cubic FeRu [Pm-3m]
functional: PBEsol
formation energy per atom: 0.2 eV/atom

tetragonal Fe12Pt3Pd [I4/mmm]
functional: r2SCAN
remark: doubtful: it includes the strain energy of another functional's geometry
formation energy per atom: -0.1 eV/atom

WNbS4 [P-6m2]
functional: LDA
remark: doubtful: it includes the strain energy of another functional's geometry
formation energy per atom: -1.2 eV/atom

trigonal GePbCSn [P3m1]
functional: PBE
formation energy per atom: 0.7 eV/atom

TaWSe2Te2 [P-6m2]
functional: PBE
remark: doubtful: it includes the strain energy of another functional's geometry
formation energy per atom: -0.4 eV/atom

trigonal NaLiBa2Pd2H6 [P-3m1]
functional: revPBE
formation energy per atom: -0.4 eV/atom

NaPtCoF6 [P42nm]
functional: PBE+U
formation energy per atom: -2.1 eV/atom

cubic Mg6Ni3Cu2Zn2 [I-43m]
functional: PBE
formation energy per atom: -0.1 eV/atom

Li2SrNb2O7 [I4/mmm]
functional: MACE-MPA-0 (machine-learned potential)
formation energy per atom: -2.8 eV/atom